Computed values

binary-encounter-Bethe (BEB) theory on G0W0 levels//ωB97X-D3(BJ) run on gaseous Hf(NH2)2(NMe2), name: diamido(dimethylamido)hafnium (remark: not checked against measurements) finished: ⟨σ_ion v⟩ for Maxwellian electrons at kT_e = 2 eV = 2.2e-15 m³/s, ⟨σ_ion v⟩ for Maxwellian electrons at kT_e = 3 eV = 1e-14 m³/s, ⟨σ_ion v⟩ for Maxwellian electrons at kT_e = 5 eV = 4.3e-14 m³/s, ⟨σ_ion v⟩ for Maxwellian electrons at kT_e = 10 eV = 1.7e-13 m³/s
binary-encounter-Bethe (BEB) theory on G0W0 levels//ωB97X-D3(BJ) run on gaseous BH(tBu)2, name: bis(tert-butyl)borane (remark: not checked against measurements) finished: ⟨σ_ion v⟩ for Maxwellian electrons at kT_e = 2 eV = 4.5e-16 m³/s, ⟨σ_ion v⟩ for Maxwellian electrons at kT_e = 3 eV = 4.3e-15 m³/s, ⟨σ_ion v⟩ for Maxwellian electrons at kT_e = 5 eV = 3.2e-14 m³/s, ⟨σ_ion v⟩ for Maxwellian electrons at kT_e = 10 eV = 1.8e-13 m³/s
binary-encounter-Bethe (BEB) theory on G0W0 levels//ωB97X-D3(BJ) run on gaseous MoF4Cl2, name: dichlorotetrafluoromolybdenum (remark: not checked against measurements) finished: ⟨σ_ion v⟩ for Maxwellian electrons at kT_e = 2 eV = 1.2e-16 m³/s, ⟨σ_ion v⟩ for Maxwellian electrons at kT_e = 3 eV = 1.4e-15 m³/s, ⟨σ_ion v⟩ for Maxwellian electrons at kT_e = 5 eV = 1.2e-14 m³/s, ⟨σ_ion v⟩ for Maxwellian electrons at kT_e = 10 eV = 8.1e-14 m³/s
binary-encounter-Bethe (BEB) theory on G0W0 levels//ωB97X-D3(BJ) run on gaseous BF3(NHMe2), name: (dimethylamine)trifluoroboron (remark: not checked against measurements) finished: ⟨σ_ion v⟩ for Maxwellian electrons at kT_e = 2 eV = 5.6e-17 m³/s, ⟨σ_ion v⟩ for Maxwellian electrons at kT_e = 3 eV = 8.2e-16 m³/s, ⟨σ_ion v⟩ for Maxwellian electrons at kT_e = 5 eV = 8.5e-15 m³/s, ⟨σ_ion v⟩ for Maxwellian electrons at kT_e = 10 eV = 6.2e-14 m³/s
binary-encounter-Bethe (BEB) theory on G0W0 levels//ωB97X-D3(BJ) run on gaseous V(OMe)3, name: trimethoxovanadium (remark: not checked against measurements) finished: ⟨σ_ion v⟩ for Maxwellian electrons at kT_e = 2 eV = 5.2e-16 m³/s, ⟨σ_ion v⟩ for Maxwellian electrons at kT_e = 3 eV = 3.9e-15 m³/s, ⟨σ_ion v⟩ for Maxwellian electrons at kT_e = 5 eV = 2.4e-14 m³/s, ⟨σ_ion v⟩ for Maxwellian electrons at kT_e = 10 eV = 1.3e-13 m³/s